formula; symmetry; case; functional; result
dehydroxylated pyrophyllite (Al2Si4O11); -; -; r²SCAN+rVV10; "free path beyond which half of the heat is carried at 300 K by the Boltzmann equation in r2SCAN 8.5 nm; mean lattice thermal conductivity with one isotope of each element at 300 K by the Boltzmann equation in r2SCAN 7.48 W/(m K); share of the heat-carrying phonons' scattering that is by four-phonon collisions at 300 K by the Boltzmann equation in r2SCAN 21.7 %"
La2O2Te (lanthanum oxytelluride); I4/mmm; temperature: 300; HSE06; "lattice thermal conductivity in its best direction at 300 K by the Boltzmann equation in HSE06 8.98 W/(m K); mean lattice thermal conductivity with one isotope of each element at 300 K by the Boltzmann equation in HSE06 7.43 W/(m K); share of the heat-carrying phonons' scattering that is by four-phonon collisions at 300 K by the Boltzmann equation in HSE06 12.4 %; free path beyond which half of the heat is carried at 300 K by the Boltzmann equation in HSE06 22.3 nm; lattice thermal conductivity along a at 300 K by the Boltzmann equation in HSE06 8.98 W/(m K); lattice thermal conductivity along b at 300 K by the Boltzmann equation in HSE06 8.98 W/(m K)"
SrGeSe2; P21/c; -; HISS; "theoretical band gap by HISS 2.16 eV; theoretical excess of the least direct gap over the band gap by HISS 0.00 eV"
Ag2GaAlO4; C2/m; -; HSE06; theoretical band gap 2.4 eV